Simulation summary

When Ti2I3Br3 (space group Pm) is calculated with r2SCAN+U+rVV10, the average partial charge on titanium by Bader partitioning is 1.70 e, the average partial charge on iodine by Bader partitioning is -0.52 e and the average partial charge on bromine by Bader partitioning is -0.62 e. When the Y-Hf compound Y₇Hf (space group Fm3̄m) is calculated with r2SCAN, the 4d-projected local density of states at the Fermi level per eV per yttrium atom is 1.00 and the 5d-projected local density of states at the Fermi level per eV per hafnium atom is 1.44. We ran r2SCAN+rVV10 on C4H2CsN3O4 (space group P21/c) and found that its mean Cs Bader volume is 35.1 Å3, its mean C Bader volume is 6.5 Å3, its mean O Bader volume is 16.5 Å3, its mean N Bader volume is 13.0 Å3 and its mean H Bader volume is 1.7 Å3. When the Ca-Ni-Al compound CaNiAl₂ (space group Cmcm) is calculated with r2SCAN (remark: metallic, and in good metals electrons carry most of the heat), the Pugh's ratio B/G is 1.36, the longitudinal wave speed c_L is 6.08 km s⁻¹, the shear sound velocity is 3.70 km s⁻¹, the v_m is 4.09 km s⁻¹, the Debye temperature is 459 K and the κ_L,min is 1.1 W/mK.